1. Fe4Ir3Al (space group #11): DFT (r2SCAN) shear modulus 117 GPa, Young's modulus 300 GPa
2. Ir2MnSi (space group #139): DFT (r2SCAN) formation energy -0.54 eV/atom